[PET-OMat-S (machine-learned potential)] Ni5Ag in P4/mmm: lowest zone-center optical phonon frequency (negative if imaginary) = 84.96 1/cm
[DFT-PBEsol] SrCa2Au in P4mm: lowest zone-center optical phonon frequency (negative if imaginary) = 70.30 1/cm, phonon-limited in-plane resistivity ρab at room temperature = 17.18 micro-ohm cm, phonon-limited electrical resistivity ρc at room temperature = 15.91 micro-ohm cm, total EPC strength λ = 0.182, electron mean free path (EMFP) at room temperature = 13.04 nm
[DFT-r2SCAN] V4NbB4 in I4/m: lowest zone-center optical phonon frequency (negative if imaginary) = 139.5 1/cm
[DFT-HSE06] gallium niobate (GaNbO4) in C2/m, +4.5% biaxial strain in the (010) plane, other dimensions held: lowest zone-center optical phonon frequency (negative if imaginary) = 106.4 1/cm
[DFT (LDA)] L12 HfPt3 in Pm-3m, -0.75% biaxial strain in the (001) plane: lowest zone-center optical phonon frequency (negative if imaginary) = 118.7 1/cm
[HSEsol] Ta3Rh in Fm-3m: lowest zone-center optical phonon frequency (negative if imaginary) = 158.0 1/cm
[DFT-PBEsol] SrHOI in P63mc: lowest zone-center optical phonon frequency (negative if imaginary) = 26.34 1/cm, average electronic part of the relative permittivity = 3.615, orientationally averaged refractive index in the long-wavelength limit = 1.901, Δn (ne − no) = -0.017
[SevenNet-l3i5 (machine-learned potential)] cubic tungsten(VI) oxide, +1.2% biaxial strain in the (111) plane: lowest zone-center optical phonon frequency (negative if imaginary) = -131.5 1/cm
[DFT-r2SCAN] Ca2LaTaO6 in C2/m, +2.25% shear strain between [100] and [010]: lowest zone-center optical phonon frequency (negative if imaginary) = -35.81 1/cm, average electronic part of the relative permittivity = 4.117, orientationally averaged refractive index in the long-wavelength limit = 2.029
[DFT-PBEsol] Ba2Cu2STeSe in Cm, +2% biaxial strain in the (001) plane: lowest zone-center optical phonon frequency (negative if imaginary) = 38.50 1/cm
[DFT-PBEsol] PdCu7 in Fm-3m: lowest zone-center optical phonon frequency (negative if imaginary) = 106.3 1/cm
[PET-MAD-S 1.6 (machine-learned potential)] CdHg2ZnTeS3 in Amm2, +6.75% shear strain between [010] and [001]: lowest zone-center optical phonon frequency (negative if imaginary) = 19.39 1/cm